Calculated properties

orthorhombic BaCsPS4 (space group Pnma) by HSE06 -> calculated Eg 3.5 eV
hexagonal ZnEuGe (space group P6_3/mmc) by r2SCAN+rVV10 -> calculated Eg 0.0 eV
monoclinic Zn3O9S2 (space group P2_1/m) by r²SCAN -> calculated Eg 4.2 eV
orthorhombic InZnAgSe3 (space group C222_1) by DD-r2SCANH with spin-orbit coupling -> calculated Eg 1.3 eV
Ba2Sc2O5 (space group Pbam) by HSE06 -> calculated Eg 4.2 eV
Pb2ZrTiO6 (space group P4mm) by G0W0 with spin-orbit coupling -> calculated Eg 3.6 eV
orthorhombic Cd4Te3S (space group Pmm2) by HSE06 with spin-orbit coupling -> calculated Eg 1.1 eV
BaCuSe2 (space group P21/c) by HSE06 -> calculated Eg 1.3 eV
tetragonal AlAu7Sr20O32 (space group I-42m) by r2SCANh -> calculated Eg 2.8 eV
tetragonal Sb2OSe2 (space group P4/nmm) by HSE06+D3 -> calculated Eg 0.1 eV
α-TiY2O5 by PBEsol -> calculated Eg 3.4 eV
LaNiIn (space group P-62m) by r2SCAN+rVV10 -> calculated Eg 0.0 eV
cubic SnNa8Sb4 (space group Fd-3m) by G0W0 with spin-orbit coupling -> calculated Eg 1.0 eV
Si64C (space group Cmm2) by r²SCAN -> calculated Eg 0.1 eV
Pb2SiSe4 (space group P21/c) by r2SCAN+rVV10 -> calculated Eg 1.9 eV
Ba2La2MgTi3O12 (space group R-3m) by DD-RSH-CAM with spin-orbit coupling -> calculated Eg 4.9 eV